Calculated properties

HfSi2 (Cmcm), free-standing 1.48 nm diameter [100] nanowire, 39 atoms per repeat, as Hf13Si26 / PBEsol on rescaled r2SCAN geometries (remark: not checked against measurements; partly reconstructed from the ideal cut) / formation energy per atom relative to the parent bulk crystal at 0 K: 0.527 eV per atom / surface excess energy based on nominal area at 0 K: 1.96 J/m2
Al$_{3}$Ru$_{2}$ (I4/mmm), freestanding NW (wire axis ∥ [100], D = 0.75 nm), Al$_{6}$Ru$_{4}$ per period, 10 atoms in total / PBEsol on rescaled r2SCAN geometries (remark: not checked against measurements) / formation energy per atom relative to the parent bulk crystal at 0 K: 1.075 eV per atom / surface excess energy based on nominal area at 0 K: 2.39 J/m2
TaSi$_{2}$ (P6$_{2}$22), suspended (0001)-oriented film, 1.31 nm in thickness,, thickness of 6 atomic planes / RPBE on rescaled r2SCAN geometries (remark: not checked against measurements) / formation energy per atom relative to the parent bulk crystal at 0 K: 0.307 eV per atom / surface excess energy based on nominal area at 0 K: 2.19 J/m2
Al3Ti (I4/mmm), free-standing 1.58 nm diameter [100] nanowire, D022 structure, 48 atoms per repeat, as Al36Ti12 / r2SCAN (remark: not checked against measurements; magnetic here, unlike the bulk, perhaps spuriously) / formation energy per atom relative to the parent bulk crystal at 0 K: 0.530 eV per atom / surface excess energy based on nominal area at 0 K: 2.15 J/m2
AlSc (Pm$\bar{3}$m), freestanding NW (wire axis ∥ [110], D = 0.45 nm), Al$_{2}$Sc$_{2}$ per period, 4 atoms in total / RPBE on rescaled r2SCAN geometries (remark: not checked against measurements) / formation energy per atom relative to the parent bulk crystal at 0 K: 1.621 eV per atom / surface excess energy based on nominal area at 0 K: 1.50 J/m2